DFT results

- Co3Si2Ge2 (space group Cm): DFT-r2SCAN average DOS within approximately ±0.4 eV of the Fermi level 0.739 states/eV per atom
- CuNbO₃(010) surface (space group P1̄, no. 2), 9.0 Å film: r2SCAN+D3(BJ)-ATM theoretical energy band gap 1.31 eV [lab value: bulk CuNbO3 (monoclinic, C2/m): band gap = 2.0 eV]
- LaScAl₂ (space group P4/mmm, no. 123): SCAN formation enthalpy -0.42 eV atom⁻¹
- zincblende InAs (space group F4̄3m, no. 216), Sr atom occupying an In lattice site, 1 in 16: DFT-HSE06 (remark: doubtful: it includes the strain energy of another functional's geometry) substitution energy 0.51 eV
- Y₂GaTe (space group C2/c, no. 15), Si atom occupying a Ga lattice site, 1 in 10: DFT (LDA) average DOS within approximately ±0.4 eV of the Fermi level 0.590 states/eV per atom
- W₂Ag₂CuAl₃ (space group P4mm, no. 99), neutral Cu antisite on the W site (next to 4 Ag and 8 Al), 32-atom cell: rMS-RPBEl average DOS within approximately ±0.4 eV of the Fermi level 0.562 states/eV per atom
- Rb4RhO4 (space group C2/m): DFT-HSE06 mean nearest-neighbour (NN) distance of rubidium for a coordination number of 4 2.846 Å
- Ce₂N₂Se(101̄1) surface (space group P3̄m1, no. 164), 9.1 Å film: DFT-r2SCAN theoretical energy band gap 1.03 eV
- CdZrF₆(001) surface (space group Fm3̄m, no. 225), 12.7 Å film: GAM theoretical lowest direct band-gap energy E_dir 5.595 eV
- Sc2Br2Cl (space group C2/m), neutral Br vacancy (3-fold site), 30-atom cell, from the pure elements: PET-OMat-S+D3(BJ) (machine-learned potential) defect formation enthalpy ΔH_f 4.00 eV
- IrRh₂In₃(010) surface (space group Cmmm, no. 65), 19.7 Å film: DFT-r2SCAN electron work function 4.69 eV
- HfTaS2Te2 (space group P3m1), neutral Ta interstitial, 24-atom cell, from the pure elements: MACE-MPA-0 (machine-learned potential) (remark: doubtful: it includes the strain energy of another functional's geometry) defect formation enthalpy ΔH_f 0.38 eV
- La₂Ir₄CuP₃ (space group P4̄m2, no. 115): rev-vdW-DF2 average DOS within approximately ±0.4 eV of the Fermi level 0.441 states/eV per atom
- Hf₃TaMn₄ (space group P4/mmm, no. 123): DFT-PBEsol average DOS within approximately ±0.4 eV of the Fermi level 1.098 states/eV per atom, spin polarization ratio near the Fermi energy -20.56 %, maximum atom-resolved spin moment 0.642 μ_B
- Ir₂RhCo₃(112̄0) surface (space group P3m1, no. 156), 3.9 Å film: vdW-DF-C09 average DOS within approximately ±0.2 eV of the Fermi level 1.551 states/eV per atom, spin polarization ratio near the Fermi energy -25.96 %, maximum atom-resolved spin moment 1.887 μ_B
- Sc₅PtAu₄(101) surface (space group P4/mmm, no. 123), 9.9 Å film: HSE03 theoretical energy band gap 0.00 eV
- TaNbFe₂Co₂Ga₂ (space group P4̄m2, no. 115): MACE-MPA-0 (machine-learned potential) energy of mixing ΔE_mix (reference states: NbFeCoGa and TaFeCoGa, both in space group F4̄3m) -1.266 meV per atom
- TiFe₂Al₅ (space group I4/mmm, no. 139): MACE-MPA-0 (machine-learned potential) (remark: doubtful: it relaxed to a cell whose proportions differ from the given one's by over 8%) shear modulus (VRH average) 82.84 GPa, E_VRH 205.2 GPa, elastic tensor component C11 242.3 GPa, elastic tensor component C12 57.98 GPa, elastic tensor component C13 99.75 GPa, elastic tensor component C33 178.6 GPa
- ZrTiSnSe₆ (space group P3m1, no. 156): r2SCAN+D3(BJ) theoretical widest band gap in the vicinity of the Fermi level 0.301 eV, theoretical HOMO-LUMO gap 0.301 eV
- MgCu2SnSe4 (space group I-42m), In substituting for Sn, 1 in 4: DFT-r2SCAN theoretical widest band gap in the vicinity of the Fermi level 0.329 eV, theoretical HOMO-LUMO gap 0.000 eV
- CsCl-type RhIn: WC average DOS within approximately ±0.4 eV of the Fermi level 0.514 states/eV per atom
- YHfCo₄ (space group F4̄3m, no. 216), Ca atom occupying an Y lattice site, 1 in 4: MACE-MPA-0 (machine-learned potential) substitution energy 0.93 eV
- RhNi4Cu4 (space group I4/mmm): DFT-PBEsol bulk elastic modulus 206 GPa
- Ta₅WC₆(100) surface (space group C2/m, no. 12), 14.1 Å film: MACE-MPA-0 (machine-learned potential) surface energy per unit area 2.58 J m-2